Simulation summary

According to GGA-PBE, BaMgTe2 in R-3m has a density ρ of 4.99 g cm⁻³, a formation energy with respect to competing phases of 100 meV atom⁻¹ and an atomisation energy per atom of 3.30 eV/atom.
At the r2SCAN+rVV10 level, rhombohedral CoCO<sub>3</sub> (cobalt carbonate) in R-3c, no. 167 shows a formation energy from the elements of -1.43 eV/atom. In the lab, it shows a formation enthalpy of -723 kJ/mol.
According to r2SCAN+rVV10, hexagonal AgRuF<sub>7</sub> in P6<sub>3</sub>mc, no. 186 has a formation energy from the elements of -1.72 eV/atom.
According to r²SCAN, monoclinic ScAl<sub>3</sub>N<sub>4</sub> in Pm, no. 6 has a formation energy from the elements of -1.63 eV/atom.
At the r²SCAN level, tetragonal Na<sub>2</sub>CaGeO<sub>4</sub> in I-42m, no. 121 shows a formation energy from the elements of -2.21 eV/atom.
At the GGA-PBE level, monoclinic Na<sub>2</sub>V<sub>3</sub>O<sub>6</sub> in C2/m, no. 12 shows a max. atomic moment of 0.78 μ_B, a saturation magnetic polarisation J<sub>s</sub> of 0.10 T, an abs(P(E<sub>F</sub>)) of 89 % and an energy of the lowest non-ferromagnetic order relative to the ferromagnetic state of 0.0 meV per magnetic atom.
According to GGA-PBE, EuIn2 in P-3m1 has a density ρ of 7.44 g cm⁻³, a formation energy with respect to competing phases of 43 meV atom⁻¹, an atomisation energy per atom of 2.65 eV/atom and a DOS at the Fermi level of 0.69 per eV per atom.
At the r²SCAN level, tetragonal Gd<sub>2</sub>OsIn<sub>8</sub> in P4/mmm, no. 123 shows a calculated band gap of 0.00 eV.
At the r²SCAN level, rhombohedral LaCo<sub>3</sub> in R-3m, no. 166 shows a max. atomic moment of 1.90 μ_B, a saturation magnetic polarisation J<sub>s</sub> of 0.00 T, an abs(P(E<sub>F</sub>)) of 0.0 % and an energy of the lowest non-ferromagnetic order relative to the ferromagnetic state of -16 meV per magnetic atom.
At the r²SCAN level, cubic KBaSb<sub>2</sub>O<sub>6</sub> in Fm-3m, no. 225 shows a density ρ of 6.17 g cm⁻³, a formation energy with respect to competing phases of 59 meV atom⁻¹, an atomisation energy per atom of 4.47 eV/atom and a DOS at the Fermi level of 0.07 per eV per atom.
At the GGA-PBE level, D019 MoRh3 in P63/mmc shows a magnetic moment of 0.00 Bohr magnetons per atom.
At the HSEsol level, Rb2AgInCl6 double perovskite shows a magnetic moment of 0.00 Bohr magnetons per atom.